r²SCAN predicts that Al<sub>4</sub>Cu<sub>3</sub>CaO<sub>12</sub> (Im-3) has a bulk modulus B<sub>0</sub> of 222 GPa.